First-principles data

ML hafnium diselenide supported on magnesium (0001)
functional: r²SCAN+rVV10
work per unit area to rigidly separate the interface: 0.529 J/m2
interface distance d: 2.70 Å
contact work function: 3.93 eV
vacuum level shift on adding the 2D layer: 0.926 eV

cubic cadmium telluride (110) on zircon-type calcium chromate (100)
functional: r²SCAN+rVV10
ideal work of separation: 0.437 J/m2
shortest interfacial contact distance: 2.38 Å
interfacial dipole shift: 0.0637 eV

WTeSe on ZrS2
functional: r²SCAN+rVV10
adhesion energy: 15.9 meV/Å^2
interlayer separation: 3.36 Å
dipole-induced potential step at the interface: -0.146 eV

Pm-3m FeRh(100) on Fd-3m MgRh2O4(100)
functional: r²SCAN+rVV10
shortest interfacial contact distance: 1.83 Å
interfacial dipole shift: -1.82 eV